Computed values

Compound, System, Method, N–H bond length of the H with the most positive partial charge [Å], ZPE [kJ/mol], CN of Al
[Al(C2H4NO2)3](aq), "octahedral, singlet, ligand bound by 3 amine N and 3 carboxyl O; ligand, in any protonation state: glycinate", B3LYP-D4/C-PCM with no outer waters, 1.023, 564.4, 6